DFT results

r²SCAN predicts that PtCu4 [I4/m] has a softest optical mode frequency at q = 0 (negative if unstable) of 132.0 cm⁻¹.
GAM gives lead(II) telluride (PbTe) [P63/mmc] (uniaxial [11-20] strain of -1.6%) a softest optical mode frequency at q = 0 (negative if unstable) of -57.61 cm⁻¹.
PET-OMat-S (machine-learned potential) predicts that In4BAs3Sb2 [R3m] has a softest optical mode frequency at q = 0 (negative if unstable) of 25.64 cm⁻¹.
r²SCAN gives CrB-type YGe [Cmcm] (+2.4% shear strain between [010] and [100]) a softest optical mode frequency at q = 0 (negative if unstable) of 108.5 cm⁻¹.
HSE predicts that SrPtAuZn [R3m] has a softest optical mode frequency at q = 0 (negative if unstable) of 80.05 cm⁻¹.
r²SCAN predicts that barium thiosilicate (Ba2SiS4) [P21/m] (constrained to the Sr2SiS4 lattice) has a softest optical mode frequency at q = 0 (negative if unstable) of 64.95 cm⁻¹.
r²SCAN gives InAl3P2As2 [R3m] (at a pressure of 4 GPa) a softest optical mode frequency at q = 0 (negative if unstable) of 50.69 cm⁻¹, an orientationally averaged electronic relative permittivity εr,∞ of 8.141, a long-wavelength refractive index n∞ averaged over polarisation directions of 2.853 and an extraordinary minus ordinary refractive index of 0.028.
MACE-MPA-0 (machine-learned potential) gives InGa5P3Sb3 [P3m1] a softest optical mode frequency at q = 0 (negative if unstable) of 27.64 cm⁻¹.